Formula	Space group	Theory	Result
Be4Ni3Fe	P4/mmm	DFT (r2SCAN)	density 6.27 g/cm³; E_coh per atom 4.60 eV per atom; density of states at the Fermi level 0.307 per eV per atom
ScBiF6	Imma	DFT-PBE	density 3.09 g/cm³; ΔE vs. competing phases 34 meV per atom; E_coh per atom 4.86 eV per atom
FeCuBaS3	C2221	DFT (r2SCAN)	density 4.40 g/cm³; ΔE vs. competing phases -25 meV per atom; E_coh per atom 4.44 eV per atom
RuVP2	P-3m1	DFT (r2SCAN)	density 6.40 g/cm³; ΔE vs. competing phases 153 meV per atom; E_coh per atom 5.07 eV per atom; density of states at the Fermi level 0.59 per eV per atom
ThNF	R-3m	DFT (r2SCAN)	density 9.34 g/cm³; ΔE vs. competing phases -122 meV per atom; E_coh per atom 6.98 eV per atom
MnCs2Te2	Ibam	DFT-PBE	density 4.30 g/cm³; ΔE vs. competing phases -35 meV per atom; E_coh per atom 2.84 eV per atom
ThPbF6	Pc	r²SCAN+rVV10	density 8.39 g/cm³; E_coh per atom 5.65 eV per atom
Y2GeI2	P-3m1	r²SCAN+D4	density 5.06 g/cm³; ΔE vs. competing phases -57 meV per atom